Computed values

Calculations on Tl2Hg(SeO3)2 (No. 166) with HSE yield a calculated direct gap Eg^dir of 3.37 eV, a calculated band gap including spin-orbit coupling of 3.28 eV and a calculated direct band gap with SOC of 3.36 eV.